Compound	Symmetry	Case	Functional	Remark	Result
HgZn2S3	No. 186	-	Stillinger-Weber (force field)	-	elastic constant C44 21.69 GPa; Poisson's ratio (Hill average) 0.358; longitudinal speed of sound in a polycrystal 4.700 km/s; transverse speed of sound in a polycrystal 2.211 km/s; elastic Debye temperature 266.6 K
LaRuBiO6	No. 149	-	MACE-MPA-0 (machine-learned potential)	-	formation energy -1.8 eV/atom
Sr2AlNbO6	Fm-3m	+1% biaxial strain in the (110) plane	DFT (PBEsol)	without LO-TO splitting	highest zone-center phonon frequency 823 cm-1
Li3Sc3Ag3Al2Ga	Imm2	-0.5% biaxial strain in the (001) plane	DFT (PBEsol)	without LO-TO splitting	highest zone-center phonon frequency 401 cm-1
Y2TeSe	No. 99	-	DFT (r2SCAN)	-	density of states within about 0.2 eV of the Fermi level 0.461 states/eV per atom; mean Fermi velocity 5.455 10⁵ m/s; Drude plasma energy (mean over directions) 3.936 eV; Drude plasma energy (in the basal plane) 4.479 eV; Drude plasma energy (along c) 2.520 eV; resistivity times mean free path, ρλ (mean over directions) 19.15 10⁻¹⁶ Ω m²
C40 TiSi2	P6222	-	DFT (PBEsol)	-	lowest optical phonon at the zone centre (negative if imaginary) 143.9 cm⁻¹
SrRhSn	No. 129	uniaxial [110] strain of +2%	DFT (r2SCAN)	without LO-TO splitting	highest zone-center phonon frequency 185 cm-1
Ba2Zn3	C2/m	-	optB88-vdW	-	calculated band gap 0.0 eV
Au2P2Se3S	No. 1	-	rev-vdW-DF2	-	density of states within about 0.4 eV of the Fermi level 0.217 states/eV per atom
PbCrF6	No. 166	-	DFT (r2SCAN)	doubtful: the run may have ended in a false, metastable or unconverged electronic or spin state	density of states within about 0.2 eV of the Fermi level 0.646 states/eV per atom
NaCdPSe4	I-4	-	DFT (r2SCAN)	-	volume 31 Å³/atom
Co2CuSi2	No. 127	-	DFT (r2SCAN)	-	density of states within about 0.2 eV of the Fermi level 0.292 states/eV per atom